Compound  Space group  Case  Method  Calculated bandgap energy [eV]
Cd3S7Zn4  R3m  -  HSE  2.43
LaYO3  P2/m  -  GGA-PBEsol  3.68
AsC2PTi4  P-6m2  -  HSE  0.00
ordered Mn2Ga0.5Al0.5  Cmmm  -3.6% biaxial strain parallel to (001), zero out-of-plane strain  HSE  0.00
O8SeTe3  C2  -  r²SCAN  3.37
BiPb2Sr  P4/mmm  under biaxial strain of -1.6% in the (110) plane  r²SCAN  0.00
AgV  P4/nmm  pressure: 16 GPa  HSE  0.00
NbO4Tl3  Imm2  -  RS-DDH  3.80